| Crystal | System | Theory | Remark | Result |
|---|---|---|---|---|
| otherwise H-covered Si(110) | reaction Si2H6(g) → SiH3* + SiH3* (dissociative adsorption) at two top atoms that face each other across a trough (bare Si and bare Si), 1.25 nm² cell | r2SCAN+rVV10 | this method missed its lab check on barriers; a barrierless path may exist | activation barrier (from the adsorbed state) 0.48 eV; transition-state energy (relative to the separated reactants) 0.22 eV; reverse barrier 2.59 eV; overall barrier (largest rise from any state to a later one) 0.48 eV |
| low-cristobalite SiO2(101) carrying 4.9 single silanol (≡Si–OH) sites per nm² | etch step (*O)3SiF + H2O(g) → (*O)2SiF(OH) + *OH (H2O breaking the Si-O back bond; biaxially strained by +2%), cell area 1.70 nm² | HSE06-D3(BJ)//r2SCAN+rVV10 with a CCSD(T) cluster correction | r2SCAN+rVV10 missed its lab check on barriers; a higher saddle may lie on the way | activation barrier (from the adsorbed state) 1.89 eV; transition-state energy (relative to the separated reactants) 1.22 eV; reverse barrier 0.82 eV |
| H-passivated Ge(110) | reaction GeH3SiH3(g) + H* → SiH3* + GeH4(g) (exchange with a surface group; the two bonds swap partners) at a surface Ge atom, 1.36 nm² supercell | RPBE//r2SCAN+rVV10 | not checked against measurements | activation barrier (from the adsorbed state) 2.23 eV; transition-state energy (relative to the separated reactants) 2.38 eV; reverse barrier (from the adsorbed products) 2.23 eV; overall barrier (largest rise from any state to a later one, desorption included) 2.38 eV |